Simulation summary

monoclinic strontium calcium gold arsenide (SrCa$_{3}$Au$_{4}$As$_{4}$) in #12 by PBEsol -> calculated band gap E$_{g}$ 0.00 eV
hexagonal lithium copper sulfide (LiCuS) in #194 by r2SCANh -> calculated band gap E$_{g}$ 2.12 eV; vs observed: LiCuS (phase not stated): optical gap 2.0 eV (assuming indirect transition, sputtered film, optical transmission and reflection)